Q: What does DFT-r2SCAN give for Y$_5$Pd$_6$ (Cmmm)?
A: The R(450 nm) is 49 %, the R(550 nm) is 46 %, the R(633 nm) is 52 % and the R(650 nm) is 52 %.

Q: What does DFT-r2SCAN give for Zr$_2$Pd$_3$Pt$_3$ (Pmmm)?
A: The R(450 nm) is 65 %, the R(550 nm) is 63 %, the R(633 nm) is 62 % and the R(650 nm) is 61 %.

Task: estimate the DFT-r2SCAN result for TcAl$_6$ (Cmcm).
Answer: R(450 nm) 55 %, R(550 nm) 54 %, R(633 nm) 56 % and R(650 nm) 56 %

Task: estimate the r2SCAN+rVV10 result for Th2Al2Se (R-3m).
Answer: R(450 nm) 49 %, R(550 nm) 47 %, R(633 nm) 51 % and R(650 nm) 53 %

Q: What does r2SCAN+rVV10 give for La$_4$SnBi$_2$Te (I$\bar{4}$m2)?
A: The R(450 nm) is 37 %, the R(550 nm) is 36 %, the R(633 nm) is 36 % and the R(650 nm) is 36 %.

Q: What does r2SCAN+rVV10 give for AgS$_4$ (C2/m)?
A: The R(450 nm) is 20 %, the R(550 nm) is 24 %, the R(633 nm) is 21 % and the R(650 nm) is 20 %.

Q: What does DFT-r2SCAN give for CuZn$_{15}$ (P$\bar{6}$m2)?
A: The R(450 nm) is 82 %, the R(550 nm) is 77 %, the R(633 nm) is 75 % and the R(650 nm) is 74 %.

Q: What does DFT-r2SCAN give for YPd5P2 (Immm)?
A: The R(450 nm) is 41 %, the R(550 nm) is 47 %, the R(633 nm) is 53 % and the R(650 nm) is 54 %.

Q: What does DFT-r2SCAN give for Sr$_3$SnGe$_3$ (Cmcm)?
A: The R(450 nm) is 50 %, the R(550 nm) is 48 %, the R(633 nm) is 46 % and the R(650 nm) is 46 %.

Task: estimate the DFT-r2SCAN result for Ca$_3$Mg$_2$Al (P4/mmm).
Answer: R(450 nm) 55 %, R(550 nm) 61 %, R(633 nm) 60 % and R(650 nm) 60 %

Task: estimate the DFT-r2SCAN result for Mg$_3$IrAg$_2$ (Cmmm).
Answer: R(450 nm) 57 %, R(550 nm) 62 %, R(633 nm) 71 % and R(650 nm) 72 %

Q: What does DFT-r2SCAN give for La$_3$Au$_2$Zn$_2$Ge$_4$ (Immm)?
A: The R(450 nm) is 51 %, the R(550 nm) is 51 %, the R(633 nm) is 49 % and the R(650 nm) is 50 %.